Sr<sub>2</sub>SnGaSi (Pm, #6) by DFT (PBEsol) => formation energy from the elements -0.52 eV per atom
Hf2InB2 (Cmmm) by r2SCAN+SOC => formation energy from the elements -0.67 eV per atom
Ba<sub>2</sub>SrCaTe<sub>4</sub> (I4/mmm, #139) by r2SCAN+D3(BJ) => formation energy from the elements -2.01 eV per atom
Sn3TeSeI2 (Cm) by DFT (r2SCAN) => formation energy from the elements -0.47 eV per atom
Nb<sub>2</sub>Co<sub>3</sub>Pd (C2, #5) by PET-OMat-S (machine-learned potential) => formation energy from the elements -0.05 eV per atom
Ag<sub>3</sub>SbS<sub>2</sub>Se<sub>2</sub> (C2, #5) by optPBE-vdW => formation energy from the elements -0.14 eV per atom
AuPd (I4<sub>1</sub>/amd, #141) by MACE-MPA-0 (machine-learned potential) => formation energy from the elements -0.09 eV per atom
Rb<sub>2</sub>Au<sub>2</sub>HfS<sub>4</sub> (C222, #21) by PET-OMat-S (machine-learned potential) => formation energy from the elements -0.98 eV per atom
BaPbSe3 (C2/m) by DFT (r2SCAN) => formation energy from the elements -1.06 eV per atom
LiScNiSn (F-43m, #216) by mBEEF => formation energy from the elements -0.69 eV per atom
CaSc2Ni3 (P4/mmm) by optB88-vdW (remark: doubtful: it includes the strain energy of another functional's geometry) => formation energy from the elements -0.45 eV per atom
Ti<sub>4</sub>ZnInP<sub>2</sub> (P-6m2, #187) by SOGGA => formation energy from the elements -0.68 eV per atom
NaK2Rb2F5 (C2/m) by rMS-RPBEl (remark: doubtful: it includes the strain energy of another functional's geometry) => formation energy from the elements -2.49 eV per atom
ordered Ba<sub>0.5</sub>Ca<sub>0.5</sub> (Cmmm, #65) by DFT (PBEsol) => formation energy from the elements 0.03 eV per atom
Cs<sub>2</sub>PbCl<sub>4</sub>Br<sub>2</sub> (I4/mmm, #139) by MS-PBEl => formation energy from the elements -1.29 eV per atom
Ca<sub>2</sub>Ga<sub>2</sub>O<sub>5</sub> (Fmmm, #69) by DFT (PBEsol) => formation energy from the elements -2.45 eV per atom
CdZn<sub>6</sub>Se<sub>7</sub> (R3m, #160) by GAM (remark: doubtful: it includes the strain energy of another functional's geometry) => formation energy from the elements -0.50 eV per atom
Ti2GeSi3 (P4/mmm) by optB88-vdW (remark: doubtful: it includes the strain energy of another functional's geometry) => formation energy from the elements -0.21 eV per atom
CsCuClBr (Cmcm, #63) by MACE-MPA-0 (machine-learned potential) => formation energy from the elements -1.24 eV per atom
Sc8CoIr (P-1) by DFT (PBEsol) => formation energy from the elements -0.29 eV per atom
Ca<sub>2</sub>In<sub>3</sub>GaTe<sub>8</sub> (Pm, #6) by rSCAN (remark: doubtful: it includes the strain energy of another functional's geometry) => formation energy from the elements -0.81 eV per atom
Ti<sub>4</sub>WPd<sub>3</sub> (P4/mmm, #123) by DFT (r2SCAN) => formation energy from the elements -0.41 eV per atom
Cs2BeO2 (I4/mmm) by BEEF-vdW => formation energy from the elements -1.81 eV per atom
LiTa<sub>2</sub>NbO<sub>8</sub> (Cm, #8) by DFT (r2SCAN) => formation energy from the elements -2.90 eV per atom